DFT results

Ga2BAsSb2 [Imm2], (100) face, 4.0-Å-thick slab; PBE+D3(BJ) (remark: doubtful: it includes the strain energy of another functional's geometry); surface energy σ: 0.56 J m-2
Ba3In2O6 [I4/mmm], (101) surface, 12.4 Å film; vdW-DF2; computed minimum direct energy gap: 1.225 eV